Task: estimate the WC result for Ge<sub>7</sub>Se<sub>6</sub>Te [C2/m] (remark: doubtful: the gap is so narrow that the bands may be crossed or inverted).
Answer: calculated minimum direct band gap 0.040 eV

Task: estimate the r2SCAN+D3(BJ) result for C<sub>3</sub>H<sub>20</sub>N<sub>4</sub>O<sub>10</sub> [Fmm2] (pressurized to 3 GPa).
Answer: calculated minimum direct band gap 5.850 eV

Task: estimate the GW (G₀W₀@HSE06) result for AuCuRb<sub>2</sub>Cl<sub>2</sub>Br<sub>4</sub> [I4/mmm] (pressurized to 0.5 GPa).
Answer: calculated minimum direct band gap 1.232 eV

Task: estimate the r2SCANh result for C3H5AuClN [P21/m] (at 1 GPa).
Answer: calculated minimum direct band gap 4.431 eV

Task: estimate the DD-RSH-CAM result for B2PAs [I-42d] (+0.8% uniaxial strain along [001]).
Answer: calculated minimum direct band gap 2.088 eV

Task: estimate the GW (G₀W₀@LDA) result for Al3P2As [P3m1].
Answer: calculated minimum direct band gap 2.894 eV

Task: estimate the LDA result for XeC2O4F2 [C2/m].
Answer: calculated minimum direct band gap 3.159 eV

Q: What does LAK give for Ag6PNbS8 [P-4m2]?
A: The calculated minimum direct band gap is 2.008 eV.

Q: What does GW (G₀W₀@PBEsol) give for Al<sub>2</sub>GeSe [I-42d] (pressurized to 4 GPa)?
A: The calculated minimum direct band gap is 1.902 eV.

Task: estimate the rSCAN result for PtPdSe<sub>2</sub>O<sub>6</sub> [P-1] (-1% uniaxial deformation along [001]).
Answer: calculated minimum direct band gap 1.530 eV

Task: estimate the revPBE0 result for As<sub>4</sub>Se<sub>2</sub>S<sub>3</sub> [C2/c] (-3.6% uniaxial deformation along [100]).
Answer: calculated minimum direct band gap 2.107 eV and median energy of optical excitations 5.491 eV

Q: What does HSE06+D3 give for B<sub>2</sub>Br<sub>3</sub>I<sub>3</sub> [Pm]?
A: The calculated minimum direct band gap is 4.285 eV.